Calculated properties

## Ag3CuSe2 (R32), -1% biaxial strain in the (11-20) plane
DFT (r2SCAN) results
lattice constant c: 8.260 Å
density: 7.153 g/cm^3
average nearest-neighbor distance: 2.508 Å
shortest Se–X distance (X in the first shell): 2.291 Å
longest Se bond length in the first coordination shell: 2.291 Å
ε_⊥ (normal to the (11-20) plane): 1.405 %
experimental value: unstrained Ag1.5Cu0.5Se (alloy, fcc, Fm-3m): density 7.95 g/cm³ (523 K, X-ray diffraction)

## TlHBr₂ (I4/mcm)
DFT-PBEsol results
cell volume per atom: 27 Å3/atom

## GaAlBAs₂P (P1), P1 ordered phase, 56% dissimilar pairs
PET-OMat-S+D3(BJ) (machine-learned potential) results
polycrystalline P-wave velocity: 6.109 km s⁻¹
transverse acoustic velocity v_T in polycrystalline form: 3.469 km s⁻¹
Debye temperature Θ_D from the average sound velocity: 433.2 K

## ordered WReS₂.₅Te₁.₅ (P3m1), under biaxial strain of +2% in the (0001) plane
r2SCAN+D3(BJ) results
DOS within ~0.4 eV of E_F: 0.406 states/eV per atom
elastic strain energy: 9.891 meV/atom
avg. in-plane stress (+ = tension): 3.710 GPa

## BaPtGe₂ (R-3m), fixed BaNiGe₂ cell
TM results
DOS within ~0.2 eV of E_F: 0.398 states/eV per atom
Fermi velocity averaged over the Fermi surface: 6.453 10⁵ m/s

## Mg₇Sn (P-6m2)
DFT-PBEsol results
formation enthalpy: -0.1 eV per atom

## MoNi₃Si₅ (P3m1)
r2SCAN+rVV10 results
DOS within ~0.2 eV of E_F: 0.345 states/eV per atom

## cubic perovskite KTaO₃, under biaxial strain of +2% in the (110) plane
DFT (r2SCAN) results
m_e*: 0.44 m0
experimental value: unstrained KTaO3 (perovskite, Pm-3m): electron mass 0.69 m_e